## (010)-oriented La$_{2}$Fe$_{2}$Al$_{2}$C surface (No. 12), 4.2 Å thick film
r2SCAN+rVV10 results
computed E$_{gap}$: 0.00 eV

## MgHf$_{4}$Zn (No. 123)
HSEsol results
computed E$_{gap}$: 0.00 eV